Simulation summary

According to r2SCAN+rVV10 with HSE06 band edges, monoclinic HgCdO2 (11-1) covered by orthorhombic P (010) has a valence band discontinuity ΔEv (positive if higher in P) of 1.24 eV and a conduction band discontinuity ΔEc (positive if higher in P) of -0.22 eV. At the r2SCAN+rVV10 with HSE06 band edges level, Fm-3m RbBr(110) on P4mm BaTiO3(110) shows a valence band discontinuity ΔEv (positive if higher in RbBr) of 0.25 eV and a conduction band discontinuity ΔEc (positive if higher in RbBr) of 2.32 eV. At the r2SCAN+rVV10 with dielectric-dependent hybrid r2SCAN band edges level, tetragonal SnO2 (110) covered by hexagonal CdS (10-10) (remark: this method missed its lab check) shows a valence band discontinuity ΔEv (positive if higher in CdS) of 1.79 eV and a conduction band discontinuity ΔEc (positive if higher in CdS) of 0.53 eV. According to r2SCAN+rVV10 with HSE06 band edges, Pnna GeAsSe(001) on Ia-3 In2O3(100) has a valence band discontinuity ΔEv (positive if higher in GeAsSe) of 0.96 eV and a conduction band discontinuity ΔEc (positive if higher in GeAsSe) of 0.64 eV. According to hybrid DFT (HSE06), tetragonal CuInS2 (110) covered by cubic BeTe (110), lattice match 3 (remark: this method missed its lab check) has a valence band discontinuity ΔEv (positive if higher in BeTe) of 0.23 eV and a conduction band discontinuity ΔEc (positive if higher in BeTe) of 1.42 eV. At the r2SCAN+rVV10 level, tetragonal InGaP2 (100) [zincblende (110)] covered by tetragonal AlInAs2 (112) [zincblende (110)], lattice match 3 (remark: not checked against measurements) shows a valence band discontinuity ΔEv (positive if higher in AlInAs2) of 0.23 eV and a conduction band discontinuity ΔEc (positive if higher in AlInAs2) of -0.03 eV. According to r2SCAN+rVV10 with HSE06 band edges, tetragonal SmSF (001) covered by cubic Si (100) (remark: 4f levels left out) has a valence band discontinuity ΔEv (positive if higher in Si) of 1.90 eV and a conduction band discontinuity ΔEc (positive if higher in Si) of 0.98 eV. At the r2SCAN+rVV10 level, cubic BeTe (100) covered by tetragonal ZnSnP2 (100), lattice match 2 (remark: not checked against measurements) shows a valence band discontinuity ΔEv (positive if higher in ZnSnP2) of 0.27 eV and a conduction band discontinuity ΔEc (positive if higher in ZnSnP2) of -0.47 eV. According to r2SCAN+rVV10 with HSE06 band edges, cubic GaAs (111)B covered by rhombohedral Bi2Se3 (0001) has a valence band discontinuity ΔEv (positive if higher in Bi2Se3) of -1.28 eV. According to r2SCAN+rVV10 with HSE06 band edges, hexagonal CdS (10-10) covered by rhombohedral CuAlO2 (01-12) has a valence band discontinuity ΔEv (positive if higher in CuAlO2) of 0.49 eV and a conduction band discontinuity ΔEc (positive if higher in CuAlO2) of 1.80 eV. At the r2SCAN+rVV10 with HSE06 band edges level, orthorhombic Ca2Si (001) covered by cubic ZnSe (111)A shows a valence band discontinuity ΔEv (positive if higher in ZnSe) of -1.39 eV and a conduction band discontinuity ΔEc (positive if higher in ZnSe) of 0.28 eV. At the r2SCAN+rVV10 level, cubic GaAs (100) covered by tetragonal ZnSiAs2 (100), lattice match 2 (remark: not checked against measurements) shows a valence band discontinuity ΔEv (positive if higher in ZnSiAs2) of -0.10 eV and a conduction band discontinuity ΔEc (positive if higher in ZnSiAs2) of 0.30 eV. According to r2SCAN+rVV10 with dielectric-dependent hybrid r2SCAN band edges, tetragonal InGaSb2 (001) [zincblende (100)] covered by tetragonal HgCdTe2 (001) [zincblende (100)], lattice match 2 (remark: not checked against measurements) has a valence band discontinuity ΔEv (positive if higher in HgCdTe2) of -0.44 eV and a conduction band discontinuity ΔEc (positive if higher in HgCdTe2) of 0.01 eV. At the r2SCAN+rVV10 with HSE06 band edges level, tetragonal MgSiAs2 (001) covered by tetragonal InGaAs2 (001) [zincblende (100)], lattice match 2 (remark: not checked against measurements) shows a valence band discontinuity ΔEv (positive if higher in InGaAs2) of 0.50 eV and a conduction band discontinuity ΔEc (positive if higher in InGaAs2) of -0.70 eV. According to r2SCAN+rVV10, tetragonal InGaAs2 (112) [zincblende (110)] covered by tetragonal InGaP2 (100) [zincblende (110)], lattice match 3 (remark: not checked against measurements) has a valence band discontinuity ΔEv (positive if higher in InGaP2) of -0.44 eV and a conduction band discontinuity ΔEc (positive if higher in InGaP2) of 0.71 eV. According to r2SCAN+rVV10 with HSE06 band edges, orthorhombic GeS (001) covered by triclinic CaGe2O5 (10-1) has a valence band discontinuity ΔEv (positive if higher in CaGe2O5) of -2.26 eV and a conduction band discontinuity ΔEc (positive if higher in CaGe2O5) of 0.72 eV.